First-principles data

In the lab, unstrained La2Ti2O7 (monoclinic perovskite, P21) shows a band gap of 3.8 eV. Calculations on pyrochlore La2Ti2O7 (Fd-3m) (+3% uniaxial strain along [110]) with revPBE yield a computed smallest valence-to-conduction band gap at the same k-point of 2.722 eV.
Calculations on Li2PbTa2O7 (I4/mmm) with DFT-PBE yield a direction-averaged hole mass mh (harmonic mean) of 0.973 mₑ.